Calculated properties

Q: What does r2SCAN give for NpCu2Si2 in I4/mmm (remark: the magnetic order is undecided)?
A: The magnetic moment per atom is 0.00 μB/atom.

Q: What does r2SCAN give for Rh₃Ir₂Sn₂P in #107?
A: The magnetic moment per atom is 0.00 μB/atom.

Q: What does HSE06+D3 give for TiS₂Cl₂ in #12?
A: The magnetic moment per atom is 0.00 μB/atom.

Q: What does r2SCAN give for orthorhombic LaInO3 in Pnma?
A: The magnetic moment per atom is 0.00 μB/atom.

Q: What does r2SCAN give for VNi₆Al in #225?
A: The magnetic moment per atom is 0.02 μB/atom.

Q: What does vdW-DF3-opt2 give for PtS₆Cl₂ in #14?
A: The magnetic moment per atom is 0.00 μB/atom.

Task: estimate the r2SCAN+rVV10 result for BiIrTe in #14.
Answer: magnetic moment per atom 0.00 μB/atom

Q: What does PBEsol give for Li₂BaCaH₆ in #8?
A: The magnetic moment per atom is 0.00 μB/atom.

Q: What does r2SCAN+rVV10 give for PbHgF₆ in #148?
A: The magnetic moment per atom is 0.00 μB/atom.

Task: estimate the r2SCAN result for Li₂BaO₂ in #15.
Answer: magnetic moment per atom 0.00 μB/atom

Q: What does PBE give for Os₂AlB₂ in #139?
A: The magnetic moment per atom is 0.00 μB/atom.

Q: What does r2SCAN give for ScMg₃ in #225?
A: The magnetic moment per atom is 0.00 μB/atom.

Task: estimate the PBE result for CuZnAs in #216.
Answer: magnetic moment per atom 0.00 μB/atom

Q: What does HSE06 give for RbAuCl₃ in #12?
A: The magnetic moment per atom is 0.00 μB/atom.

Q: What does r2SCAN give for Sm2Bi4O9 in Ibam (remark: 4f moments left out)?
A: The magnetic moment per atom is 0.00 μB/atom.

Task: estimate the r2SCAN result for Li₅O₂(OH) in #2.
Answer: magnetic moment per atom 0.00 μB/atom